Calculated properties

| Formula | Case | Method | d(Ti–F) at the transition state for the bond being cleaved [Å] | Imaginary frequency of the transition state (magnitude, rigid slab) [cm-1] | net atomic Bader charges summed over the adsorbate in the transition state [e] | Zero-point vibrational energy correction to the forward reaction barrier [eV] |
|---|---|---|---|---|---|---|
| splitting of surface-bound TiF3 into adsorbed TiF2 and one fluorine adatom on the silicon-terminated (111) face of C54-structure TiSi2 precovered with 8.8 extra silicon atoms per square nanometer | periodic surface cell of 1.36 square nanometres | rev-vdW-DF2 | 3.50 | 34 | -0.37 | -0.01 |
| surface reaction TiNF2_ads → TiNF_ads + F_ads on TiN(100), N/Ti termination | - | rev-vdW-DF2 | 3.60 | 147 | -1.05 | -0.03 |